Crystal; Symmetry; Method; Remark; Largest site-resolved magnetic moment [Bohr magnetons]; Saturation magnetization [T]; min(E_non-FM) − E_FM [meV per magnetic atom]
Fe2MnO6Ti; No. 146; r2SCANh; -; 3.96; 0.57; -163
CaFeTi2O6; P42/nmc; r2SCAN+U; the magnetic order is undecided; 3.42; 0.44; 0.0
MgO6Ru2; No. 136; r2SCAN; -; 1.26; 0.00; -224
BaCu3O12Sn4; No. 204; r2SCAN+U; -; 0.71; 0.15; 1